At the r2SCAN+rVV10 level, an isolated slab of 6 cation layers cut parallel to the (100) plane of β-Ga2O3 (space group C2/m) (indexed on a 12.2 × 3.0 × 5.8 Å cell, 2×1 cell, bare, doped with 1 Si for Ga and 1 N for O per 35 Å² cell, dopants in the second cation layer) (remark: not checked against measurements) shows a solution energy (taking up α-cristobalite and NH3 and giving off β-Ga2O3 and H2O) of 1.993 eV per Si and a doping-induced shift of the dopant-side vacuum level relative to the far-side vacuum level of -0.68 eV.